First-principles data

MACE-MPA-0 (machine-learned potential) gives the zirconium niobium ruthenium carbide ZrNbRuC (P-6m2) a V/N of 15 Å^3/atom.

Experimentally, BAs (cubic, F-43m) has a band gap of 2.1 eV (single crystal, (110) face, approximate, interior of cleaved surface, p-type, possible tip-induced band bending, scanning tunnelling spectroscopy). DFT-PBEsol gives the (110) surface of cubic BAs (F-43m) (11.8 Å film) (remark: doubtful: the gap is so narrow that the bands may be crossed or inverted) a calculated energy gap of 0.1 eV.